DFT results

Formula  Symmetry  Case  Method  Conduction band minimum below the vacuum level [eV]  lab value
YScInN₃  Imm2  (010) facet, 9.5-Å-thick slab  PBE  2.61  -
CuPt-ordered InGaP₂  -  (11-20) facet, 6.0-Å-thick slab  r2SCAN  4.72  -
InGaAsP  P3m1  (11-20) facet, 6.2-Å-thick slab  PBE0@PBE  3.80  -
ZrO₂  P4₂/nmc  (100) facet, 5.4-Å-thick slab  HSE06@PBE  1.48  ZrO2 (phase not stated): electron affinity = 2.5 eV